First-principles data

r2SCAN run on Hf3Cu4Si2 (P-62m), r2SCAN structure finished: mean Fermi velocity = 3.40 ×10⁵ m/s
rev-vdW-DF2 run on W(CH3C(CH2)(CH3)N)((CH3)3CN)(N(CH3)2)2 adsorbed on Si-terminated tetragonal WSi2(112) finished: net Bader charge on the adsorbate = -2.32 e, work function change on adsorption (one adsorbate per 1.66 nm²) = -1.11 eV, highest harmonic wavenumber of the adsorbate = 3073 cm-1
LAK on r2SCAN geometries run on amorphous InGaO_x (In/Ga = 2/1), In atom (bonded to 6 O; 2.78 Å from the defect) at interstitial H (charge -1; as a hydroxyl; nearest metals In at 2.4 Å, In at 2.6 Å, In at 2.7 Å, In at 2.8 Å and Ga at 3.1 Å) (remark: such values missed their lab check, which had only other elements; a learned potential made the glass; metals trap two of the electrons, and in HSE06 such forms are almost never as stable as charge +1) finished: quadrupole coupling C_Q of ¹¹⁵In = 226 MHz
r2SCAN run on low-density amorphous structure of InGaZnO4 at 4.75 grams per cubic centimetre, Zn atom (bonded to 4 O; 3.00 Å from the defect) at interstitial H (charge -1; as a hydroxyl; nearest metals Ga at 2.4 Å, Zn at 2.5 Å, In at 2.5 Å, Zn at 3.0 Å and In at 3.0 Å) (remark: not checked against measurements; a learned potential made the glass; it may ionize in a larger cell; metals trap two of the electrons, and in HSE06 such forms are almost never as stable as charge +1; without the cell's charged background, about 0.2 eV higher per unit of positive charge; with the core hole its sign may differ) finished: initial-state Zn 1s binding-energy shift (relative to its element's mean in the defect-free film) = 0.20 eV, initial-state Zn 1s binding-energy shift (relative to the same atom without the defect) = 0.20 eV
r2SCAN on r2SCAN+rVV10 geometries run on clean Si(100)-p(2×2) with buckled dimers, C atom (in C2H6N; bonded to 3 H and N; 2.1 Å above the adsorbate-free surface's top heavy atom) of reacted Sn(NMe2)4 (split into C6H18N3Sn (on Si) and C2H6N (on Si)), coverage = 0.85/nm2 (remark: other products may be lower) finished: Bader charge of C (ground state) = 0.38 e, Bader charge of C (with the core hole, counting its charge) = -0.76 e, adsorbate's gain of Bader electrons with the core hole (which overstates the charge transfer) = 0.20
HSE06 on r2SCAN geometries run on ZnS (F-43m), coherent twin boundary on (111), ortho-twin, ε_⊥ = −3%, work term at constant σ_⊥ included finished: step in an electron's potential energy across the fault (going towards the cation face) = 0.019 eV
rev-vdW-DF2//r2SCAN+rVV10 run on a-SiO2 (4.1 OH/nm²), p-toluidine adsorbed, 1.45 nm² periodic slab model (remark: not checked against measurements; one patch of a glass that a learned potential made; the slab has a lower form) finished: molecular adsorption energy (negative if bound) = -1.10 eV
PBEsol on r2SCAN geometries run on BeTe (F-43m), twin lamella three spacings thick on (111), upper and lower faces combined finished: step in an electron's potential energy across the fault (going towards the cation face) = -0.046 eV
r2SCAN run on TiN (Fm-3m), Ni on Ti's site at the top of the slip by 1/2[1-10] on (110) (remark: not checked against measurements; the reference site may not be converged; the guest's magnetic state differs between sites) finished: segregation energy (on the site nearest the fault plane, negative if bound) = -0.787 eV
r2SCAN run on Nb at the Σ7 (321)/[-111] symmetric tilt GB in bcc Mo, on a Mo site at a distance of 2.3 Å from the grain boundary plane, 1 solute atom per 0.93 nm² of boundary (remark: this method missed its lab check) finished: segregation energy from a substitutional site in bulk Mo (negative if bound) = -0.10 eV
ωB97M-V without VV10//ωB97X-D3(BJ) run on gaseous CS2, name: carbon disulfide finished: dipole moment = 0.00 D
LAK on r2SCAN geometries run on amorphous indium gallium zinc oxide with an atomic ratio of In:Ga:Zn = 1:1:2, Ga atom (bonded to 5 O; 3.74 Å from the defect) at interstitial H (charge -1; as H on metal; nearest metals Zn at 1.5 Å, In at 2.0 Å, In at 3.3 Å, Zn at 3.6 Å and In at 3.7 Å) (remark: such values missed their lab check; a learned potential made the glass; usually not the lowest form at this charge; includes a lasting rearrangement of the glass) finished: quadrupole coupling C_Q of ⁷¹Ga = -21.0 MHz